DFT results

Crystal & Symmetry & Theory & Remark & Heat of formation [eV per atom] \\
\hline
AuAg3In2 & P-6m2 & r²SCAN & doubtful: it includes the strain energy of another functional's geometry & -0.08 \\
Ir$_{2}$AgCuAl$_{12}$ intermetallic & P3m1, trigonal & r²SCAN & - & -0.31 \\
molybdenum titanium nitride (Mo$_{2}$TiN$_{3}$) & P-6m2, hexagonal & PET-OMat-S (machine-learned potential) & - & -0.86 \\
Ni$_{6}$CSi$_{2}$ & P-62m, hexagonal & DFT-LDA & doubtful: it includes the strain energy of another functional's geometry & -0.36 \\